DFT results

Compound  Symmetry  Functional  Result  experiment
monoclinic Na2Mn2S3  C2/c  r2SCAN  electron effective mass along b 3.0 m₀; effective mass of electrons at an angle of 11° to the crystallographic c axis 3.8 m₀; m_e* at 11° from the (100) plane normal 14 m₀  -
monoclinic C7H4Cl4FGaO  P21/m  r2SCAN+rVV10  m_e* at 7° from the ab-plane normal 2.2 m₀; electron effective mass along b 6.5 m₀; m_e* (7° from [100]) 6.5 m₀  -
monoclinic CuScSnSe3  P21/m  r2SCAN  effective mass m_n* for electrons 24° away from [101] 0.28 m₀; electron effective mass along b 0.83 m₀; effective mass m_n* for electrons 7° away from [10−1] 3.9 m₀  -
orthorhombic In2Te3  Imm2  r2SCAN+rVV10  conduction-band effective mass along a 0.11 m₀; electron mass parallel to the c-axis 0.13 m₀; electron effective mass along b 0.15 m₀  In2Te3 (α, cubic, F-43m): electron mass = 0.7 m_e
monoclinic C2H8MnN10  P21  r2SCAN+rVV10  electron effective mass along b 1.9 m₀; effective mass m_n* for electrons 16° away from [10−1] 2.9 m₀; m_e* at 23° from the (100) plane normal 4.5 m₀  -
tetragonal Ag2PtF6  P42/mnm  r2SCAN  m_e* (∥ ab) 0.96 m₀  -
orthorhombic Na2CaMgBi2  Pmc21  r2SCAN+rVV10  electron mass parallel to the c-axis 0.067 m₀; conduction-band effective mass along a 0.081 m₀; electron effective mass along b 0.085 m₀  -
Se2F  P1  r2SCAN+rVV10  effective mass m_n* for electrons 7° away from [011] 0.25 m₀; m_e* at 13° from the (100) plane normal 1.4 m₀; effective mass m_n* for electrons 12° away from [1−11] 5.7 m₀  -
BaH2SiP4O14  P-1  r2SCAN  effective mass m_n* for electrons 25° away from [1−1−1] 0.49 m₀; m_e* (6° from [100]) 0.57 m₀; effective mass m_n* for electrons 8° away from [01−1] 0.64 m₀  -
orthorhombic Cs2ZnPb  Cmcm  r2SCAN  electron mass parallel to the c-axis 0.19 m₀; electron effective mass along b 0.20 m₀; conduction-band effective mass along a 0.21 m₀  -
monoclinic LaSe2F  C2/m  r2SCAN  m_e* (15° from [100]) 0.21 m₀; m_e* at 15° from the ab-plane normal 0.47 m₀; electron effective mass along b 0.65 m₀  -
monoclinic MgNiF5  C2/c  r2SCAN+U  electron effective mass along b 1.8 m₀; m_e* (3° from [100]) 4.1 m₀; m_e* at 3° from the ab-plane normal 25 m₀  -
tetragonal Na2PtF6  P42/mnm  r2SCAN  m_e* (∥ ab) 3.2 m₀  -
triclinic SrCaAs2O7  P-1  r2SCAN  m_e* at 4° from the ab-plane normal 0.47 m₀; m_e* (18° from [100]) 0.49 m₀; effective mass m_n* for electrons 16° away from [110] 0.55 m₀  -
monoclinic Tl2(SH)Cl  P21/m  r2SCAN+rVV10  electron effective mass along b 0.31 m₀; effective mass m_n* for electrons 22° away from [101] 0.32 m₀; effective mass m_n* for electrons 5° away from [10−1] 0.40 m₀  -
monoclinic Rb2DyBiSe4  P2/m  r2SCAN+rVV10  electron effective mass along b 0.20 m₀; m_e* at 8° from the (100) plane normal 0.44 m₀; effective mass of electrons at an angle of 8° to the crystallographic c axis 1.5 m₀  -
Sr2GeO4  I4/mmm  r2SCAN  m_e* (∥ ab) 0.39 m₀; electron mass parallel to the c-axis 0.51 m₀  -
triclinic C4H8CoO7  P-1  r2SCAN+U+rVV10  m_e* at 16° from the ab-plane normal 1.9 m₀; m_e* (6° from [100]) 7.1 m₀  -
orthorhombic Ca2ZrS4  Pbam  r2SCAN  electron mass parallel to the c-axis 0.34 m₀; conduction-band effective mass along a 1.4 m₀; electron effective mass along b 8.5 m₀  -
triclinic AgBSe2  P-1  r2SCAN+rVV10  m_e* (7° from [100]) 0.17 m₀; m_e* at 16° from the ab-plane normal 0.53 m₀; effective electron mass along a direction 14° from [010] 1.8 m₀  -
triclinic CaAgF6  P-1  r2SCAN  effective mass m_n* for electrons 10° away from [01−1] 5.2 m₀; effective mass m_n* for electrons 8° away from [1−1−1] 6.6 m₀; m_e* (21° from [100]) 48 m₀  -
tetragonal Sr2Ag2TeSeF2  P4mm  r2SCAN  m_e* (∥ ab) 0.28 m₀; electron mass parallel to the c-axis 0.38 m₀  -
tetragonal K2NaBrF2  P4/mmm  r2SCAN  m_e* (∥ ab) 0.44 m₀; electron mass parallel to the c-axis 0.49 m₀  -
monoclinic LaAs2  P21/c  r2SCAN+rVV10  m_e* at 19° from the (100) plane normal 0.27 m₀; electron effective mass along b 0.50 m₀; effective mass of electrons at an angle of 19° to the crystallographic c axis 1.2 m₀  -